First-principles data

| Crystal | Case | Method | Remark | Net spin moment (charge state -1) [μB] | Shortest distance across the vacancy, Hf-Hf (charge state -1) [Å] | Largest Hirshfeld spin of one atom, on Hf (charge state -1) [μB] |
|---|---|---|---|---|---|---|
| near-interface V_O, monoclinic HfO2(001) on amorphous SiO2 | m-HfO2, 3.5 Å from interface 2, 3×Hf coordination | hybrid DFT (HSE06) | one site in one model | 1 | 3.11 | 0.36 |